Simulation summary

crystal	system	functional	closest bonding distance of adsorbate Cl to surface Cu [Å]
AlEt2Cl adsorbed on bare Cu(111)	associative (non-dissociative) adsorption at 1.14 nm⁻²	rev-vdW-DF2	2.42